Calculated properties

NbAg3 [Pm-3m] was studied in r²SCAN, where its formation enthalpy equals 0.63 eV atom⁻¹.
Within MACE-MPA-0 (machine-learned potential), rhombohedral CdHfO<sub>3</sub> [R3c, rhombohedral] (R3 ordering, 100% unlike pairs) is found to have an energy relative to the R-3 ordering of -5.714 meV atom⁻¹.